Computed values

crystal & space group & case & functional & remark & result \\
\hline
trigonal Ba$_3$TiSn$_2$O$_9$ & P$\bar{3}$m1 & point defect Ga$_{Sn}$, 1 out of 4 & r²SCAN & - & substitution energy E$_{sub}$ 1.64 eV \\
monoclinic Ti$_2$IrSi$_2$ & C2/m & (010) surface plane, t$_{film}$ = 7.7 Å & PBEsol & - & mean density of states in a window of roughly ±0.2 eV centred on E$_F$ 0.927 states/eV per atom \\
orthorhombic BaMg$_2$Ga$_6$ & Immm & (100) surface plane, t$_{film}$ = 8.6 Å & PBEsol & - & surface formation energy 0.82 J/m2 \\
tetragonal VCo$_3$Ni$_4$ & I4/mmm & - & PBEsol & - & lowest zone-center optical phonon frequency (negative if imaginary) 157.3 cm-1 \\
Ge$_4$S$_6$TeSe & - & two-dimensional structure & LDA & doubtful: it includes the strain energy of another functional's geometry & mixing energy relative to isostructural Ge$_2$S$_3$Se and Ge$_2$S$_3$Te sheets -0.840 meV per atom \\
trigonal Co$_3$Si$_2$ & P$\bar{3}$m1 & - & r²SCAN & - & cell parameter a 3.734 Å; length of lattice vector c 4.656 Å \\
tetragonal In$_2$CuMnS$_4$ & I$\bar{4}$2m & point defect Zn$_{In}$, 1 out of 8 & r2SCAN+rVV10 & doubtful: the cells may differ in a second way, such as a distortion that only some of them made, so their differences needn't come from the stated change & mean density of states in a window of roughly ±0.4 eV centred on E$_F$ 0.220 states/eV per atom; spin polarisation in the vicinity of the Fermi level -33.11 %; net spin magnetization integrated over the cell 19.34 Bohr magnetons \\
baryte (BaSO$_4$) & - & (001) surface plane, t$_{film}$ = 7.1 Å & HSE12 & - & ionization potential 8.23 eV \\